Calculations on an O atom (neighbours Ga at 1.83 Å (which has 4 O), Ga at 1.88 Å (4 O), In at 2.12 Å (5 O)) in amorphous indium gallium zinc oxide with an atomic ratio of In:Ga:Zn = 2:3:1 (sample 7, generated by quenching, no defect introduced) with r2SCAN (remark: not checked against measurements; a learned potential made the glass) yield an initial-state O 1s binding energy relative to the average for oxygen in the defect-free film of 0.10 eV.
Calculations on an O atom (bonded to 1 Ga and 2 Zn; 2.97 Å from the defect) at an O vacancy (charge 0; the missing O was bonded to 1 Ga and 3 Zn; nearest metals Zn at 1.6 Å, Ga at 1.7 Å, Zn at 2.3 Å, Zn at 2.5 Å and In at 3.2 Å) in amorphous indium gallium zinc oxide with an atomic ratio of In:Ga:Zn = 3:2:1 with r2SCAN (remark: not checked against measurements; a learned potential made the glass; with the core hole its sign may differ) yield an initial-state O 1s binding energy relative to the average for oxygen in the defect-free film of 0.05 eV and an initial-state contribution to the O 1s binding energy shift, referenced to the same atom with no defect present of 0.32 eV.